Calculated properties

formula & space group & functional & result \\
\hline
C₃H₉AlO₉ & R3̄ & r2SCAN+rVV10 & electrons per atom (filled shells, Al 3p) 0.8; band centre from the valence band top (filled shells, Al 3p) -5.51 eV; electrons per atom (filled shells, H 1s) 0.5; band centre from the valence band top (filled shells, H 1s) -5.97 eV; electrons per atom (filled shells, C 2p) 2.0; band centre from the valence band top (filled shells, C 2p) -5.50 eV \\
Bi₂Cu₂HfO₄Se₂ & I4/mmm & r2SCAN shifted to the HSE06 gap+SOC & refractive index at long wavelengths 3.32; electronic permittivity 11.0; refractive index at 589 nm 3.78; birefringence at long wavelengths 0.027; birefringence at 589 nm 0.045; onset of direct absorption at 1 per μm 1.26 eV \\
Hf₂Ni₃Cu₄ & C2/m & DFT-r2SCAN & states at the Fermi level 0.36 per eV per atom \\
MgHfRhGa & F4̄3m & DFT-r2SCAN & energy of formation -0.6 eV per atom \\